First-principles data

## MgHg3S3Se (space group Pm), -1% biaxial strain in the (001) plane
DFT-PBE results
maximum distance from Hg to its first-shell neighbors: 2.671 Å
ε_⊥ (normal to the (001) plane): 1.087 %

## BaHg2Si2Se7 (space group Pc), +3% biaxial strain in the (001) plane
DFT-PBEsol results
remark: doubtful
maximum distance from Hg to its first-shell neighbors: 2.700 Å